Computed values

Formula, Case, Method, Remark, I_Cu defect formation energy with chemical potentials fixed by gas-phase HI minus ½ H2 for I and the elemental solid for Cu [eV], "Impurity segregation energy, E(this site) − E(same site type 4.1 Å deep) [eV]"
one I dopant at a first-layer Cu lattice site of the Cu(111) slab, I moves off-site on relaxation, r²SCAN+rVV10 on rescaled rev-vdW-DF2 geometries, the same calculation in rev-vdW-DF2 missed its lab check on pure metals, -1.31, -4.21